DFT results

When the band of the C-H stretch of CH2 bonded to C and N (the lower in wavenumber of 2 such; one mode per cell) at the reacting site after the step O-H* + SiMe3(NEt2) → O-SiMe2(NEt2)* + CH4 on α-cristobalite SiO2(101) surface with 4.9 single silanol groups per nm² (simulation cell of 1.6 nm²) is calculated with DFT-PBEsol (remark: such values missed their lab check in r2SCAN+rVV10; the product may have lower forms), the band position (harmonic approximation) is 2911 cm⁻¹.